Computed values

compound  space group  theory  result
Mg-Ag-Ga compound MgAg6Ga2  C2/m  DFT-r2SCAN  ΔH_f 0.0 eV atom⁻¹
InTlS2-III  -  DFT-r2SCAN  Tl 6s electron count per atom (filled states) 1.8; DOS-weighted average of E − E_VBM over occupied Tl 6s states -4.71 eV; Tl 6p electron count per atom (filled states) 0.9; In 5s electron count per atom (filled states) 0.9; DOS-weighted average of E − E_VBM over occupied In 5s states -6.10 eV; In 5p electron count per atom (filled states) 1.5
EuCsBrCl2  P4/mbm  DFT-HSE06  theoretical minimum direct band gap 3.19 eV
MnBaGe2S6  C2/c  DFT-r2SCAN  E_hull 48 meV per atom; E_coh 4.05 eV atom⁻¹; theoretical density 3.72 g/cm3
β-MnB4O7  -  r2SCAN+U  average volume of manganese atoms by Bader partitioning 10.2 Å^3; average volume of boron atoms by Bader partitioning 1.2 Å^3; average volume of oxygen atoms by Bader partitioning 11.3 Å^3
Eu3P6O6N8  P-3  DFT-r2SCAN  net magnetization 0.9 μ_B/atom
AgSe6Cl2  P-1  r2SCAN+rVV10  max. atomic-sphere spin moment m_s 0.22 μB
BiI2Cl  C2/m  r2SCAN + SOC  VB spin splitting 0.00 meV; k-linear spin-splitting coefficient of the valence band 0.00 eV Å; magnitude of the conduction-band spin splitting 0.00 meV; coefficient α of the linear-in-k spin splitting in the conduction band 0.00 eV Å
Ca2Ga2O2Se3  P-3m1  r2SCAN + SOC  VB spin splitting 0.00 meV; k-linear spin-splitting coefficient of the valence band 0.00 eV Å; magnitude of the conduction-band spin splitting 0.00 meV; coefficient α of the linear-in-k spin splitting in the conduction band 0.00 eV Å
Hf2VTe4 (hafnium vanadium telluride)  C2/m  r2SCAN+rVV10  elastic modulus c11 123 GPa; elastic modulus c12 29.4 GPa; elastic modulus c13 28.5 GPa; elastic modulus c22 106 GPa; elastic modulus c23 42.0 GPa; elastic modulus c33 117 GPa
Sc-Mg compound Sc6Mg7  R-3m  DFT-r2SCAN  plasma frequency ω_p 2.98 eV; rms Fermi velocity ⟨v_F²⟩^(1/2) 2.62 ×10⁵ m/s; ρ·λ 15.4 ×10⁻¹⁶ Ω m²; min. plasma freq. 2.49 eV; largest intraband plasma frequency 3.20 eV; ρ × λ (best axis) 13.3 ×10⁻¹⁶ Ω m²
La-Ir compound La3Ir2  R-3  DFT-r2SCAN  average volume of lanthanum atoms by Bader partitioning 24.2 Å^3; average volume of iridium atoms by Bader partitioning 30.4 Å^3